Calculated properties

α-cristobalite SiO2(101) surface with 4.9 single silanols/nm², etch step (*O)SiF3 + HBr(g) → *OH + SiBrF3(g) (HBr breaking the last Si-O back bond; once the site has reacted with 2 HF), 1.63 nm² surface cell by transition-state theory on HSE06-D3(BJ)//r2SCAN+rVV10 with a CCSD(T) cluster correction (remark: r2SCAN+rVV10 missed its lab check on barriers; a higher saddle may lie on the way; the saddle covers only a later part of the step) => log10 of the elementary-step rate per free surface site in s⁻¹ from the gas at p = 1 Torr and T = 25 °C -19.2, log10 of the elementary-step rate per free surface site in s⁻¹ from the gas at p = 1 Torr and T = 250 °C -10.2, log10 of the elementary-step rate per free surface site in s⁻¹ from the gas at p = 1 Torr and T = 600 °C -5.3, base-10 logarithm of the rate constant k (s⁻¹) for crossing the activation barrier from the initial state of the reaction path at 25 °C -10.5
otherwise H-terminated Si(110), reaction SiH3CH3(g) → SiH3* + CH3* (dissociative adsorption) at two top atoms that surface each other across a trough (bare Si and bare Si), 1.25 nm² surface cell by transition-state theory on rev-vdW-DF2//r2SCAN+rVV10 (remark: r2SCAN+rVV10 missed its lab check on barriers) => common logarithm of the barrier-crossing frequency per free site, in s⁻¹, from the gas at 1 Torr and 400 °C -0.6, common logarithm of the barrier-crossing frequency per free site, in s⁻¹, from the gas at 1 Torr and 600 °C 0.0, common logarithm of the barrier-crossing frequency per free site, in s⁻¹, from the gas at 1 Torr and 800 °C 0.5, common logarithm of the barrier-crossing frequency per free site, in s⁻¹, from the gas at 1 Torr and 1000 °C 0.8, log10 of the rate constant in s⁻¹ from the adsorbed state at 400 °C 7.1, log10 of the rate constant in s⁻¹ from the adsorbed state at 600 °C 7.9
clean Si0.5Ge0.5(001)-(2×1), reaction SiH3CH3(g) → SiH2CH3* + H* (dissociative adsorption) at the two atoms of one dimer (bare Si and bare Si), 2.46 nm² surface cell by transition-state theory on RPBE//r2SCAN+rVV10 (remark: r2SCAN+rVV10 missed its lab check on barriers; one random arrangement of the alloy) => common logarithm of the barrier-crossing frequency per free site, in s⁻¹, from the gas at 1 Torr and 400 °C -1.3, common logarithm of the barrier-crossing frequency per free site, in s⁻¹, from the gas at 1 Torr and 600 °C -0.5, common logarithm of the barrier-crossing frequency per free site, in s⁻¹, from the gas at 1 Torr and 800 °C 0.1, common logarithm of the barrier-crossing frequency per free site, in s⁻¹, from the gas at 1 Torr and 1000 °C 0.4